First-principles data

TiC(100) on a hexagonal Co(0001) substrate
functional: r2SCAN+rVV10
work of separation: 3.18 J/m²
shortest distance across: 2.08 Å
contact potential: -0.52 eV

AlN(10-10) on a SnO2(100) substrate
functional: r2SCAN+rVV10
work of separation: 2.79 J/m²
shortest distance across: 1.82 Å
interface dipole: -1.98 eV

substitutional B on the Si site at the Er3Si5(0001)/Si(111) interface, 1.3×10¹⁴ per cm²
functional: DFT-r2SCAN
remark: another sort of site lies lower; an idealized interface; this method failed its lab check
energy relative to the main interface site (in place of Si, in the interior of Si): 0.50 eV
energy relative to the main interface site (in place of Si, in the sixth atomic layer of Si): 0.27 eV
energy relative to the main interface site (in place of Si, in the third atomic layer of Si): 0.00 eV
energy relative to the main interface site (in place of Si, in the second atomic layer of Si): 0.14 eV
energy relative to the main interface site (in place of Si, in the first atomic layer of Si): 0.45 eV
energy relative to the main interface site (in place of Si, in the second atomic layer of Er3Si5): 0.12 eV

La2O2Se(01-11) covered by YbPd(110)
functional: r2SCAN+rVV10 with HSE06 band edges
remark: this method failed a lab check: a barrier's change between two metals on one substrate
electron barrier: 0.60 eV
hole barrier: 2.67 eV

ScAl3N4(010) [wurtzite (11-20)] on a cubic CdS(110) substrate
functional: r2SCAN+rVV10
work of separation: 0.99 J/m²
shortest distance across: 2.23 Å
interface dipole: -0.99 eV

La5Si3 on BAs(001)
functional: DFT-r2SCAN
interface energy: -0.91 J/m²

Mo2C(010) on a ZnSb2O6(101) substrate
functional: r2SCAN+rVV10
remark: this method failed a lab check: work of separation
work of separation: 3.19 J/m²

GdSi2 on Si(001), with segregated Be
functional: r2SCAN with HSE06 band edges
remark: this method failed its lab check; 4f levels left out
electron barrier: 0.36 eV
hole barrier: 0.76 eV